Compound & Space group & Theory & Formation energy [eV/atom] \\
\hline
Pt₃SiGe₄ & Pm & PBEsol & -0.30 \\